First-principles data

An ordered alloy with As on 1 of 32 Si sites in Si in Fd-3m (Si31As (I-43m), uncharged cell, pure shear stress on (111) along [11-2], other stresses zero) was studied in PBEsol, where its true (Cauchy) shear stress when sheared by 21% equals 5.95 GPa, its true (Cauchy) shear stress when sheared by 24.5% equals 6.37 GPa, its true (Cauchy) shear stress when sheared by 25.9% equals 6.42 GPa, its true (Cauchy) shear stress when sheared by 28% equals 6.32 GPa and its true (Cauchy) shear stress when sheared by 31.5% equals 6.17 GPa.